Simulation summary

[r2SCAN+rVV10] (0001)-oriented wurtzite-type Al0.86B0.14N between N-terminated MoN(0001) electrodes at zero bias, thickness 8 cation layers, zigzag-chain ordering of the minority cation, MoN in the NiAs structure strained to the film's in-plane lattice, single domain, abrupt interfaces (remark: not checked against measurements): minimum in-plane principal strain applied to the electrode to match the film (positive for tension) = -6.4 %, highest eigenvalue of the in-plane strain tensor of the electrode matched to the film (tension positive) = -6.1 %
[r2SCAN+rVV10] a shorted capacitor of wurtzite Zn0.67Mg0.33O (0001) between Al-ended RhAl(001) electrodes, 8 cation planes thick, ordered alloy with zigzag chains of the rarer cation, CsCl-type RhAl strained to fit the film, single domain (remark: not checked against measurements): minimum in-plane principal strain applied to the electrode to match the film (positive for tension) = -5.8 %, highest eigenvalue of the in-plane strain tensor of the electrode matched to the film (tension positive) = -2.0 %
[r2SCAN+rVV10] Ru/o-HfO2/Ru stack in short circuit ((111)-oriented Pca2_1 film, (0001)-oriented metal), single-domain film of 10 cation planes, atomically sharp contacts to hcp ruthenium strained to match it, polarization with respect to the cubic fluorite phase (remark: not checked against measurements): minimum in-plane principal strain applied to the electrode to match the film (positive for tension) = -0.5 %, highest eigenvalue of the in-plane strain tensor of the electrode matched to the film (tension positive) = 2.1 %